First-principles data

HSE06 at r²SCAN's lattice predicts that fluorine replacing oxygen (FO) in alpha-quartz SiO2 (charge state -1, C1 symmetry) has a bond length F-Si (at the defect) of 1.701 Å.

r²SCAN+rVV10 gives an F atom (bonded to Si of the surface) of reacted HF (split into F (on Si) and H (on Si)) on bare Si(100), with buckled dimers (p(2×2)) (coverage 0.85 per nm²) (remark: other products may be lower) a bond length F-Si (to the surface) of 1.61 Å and a height above the adsorbate-free surface's top heavy atom of 1.2 Å.

RPBE at r²SCAN's lattice predicts that F on C's site next to a vacancy of C in 4H-SiC [P63mc] (4H polytype, charge -1, C1 symmetry) has a bond length F-Si (at the defect) of 1.639 Å.